DFT results

DFT (PBEsol) predicts that a sheet of Sn2ZrPtS8 has a mixing energy relative to isostructural SnPtS4 and SnZrS4 sheets of 30.21 meV per atom.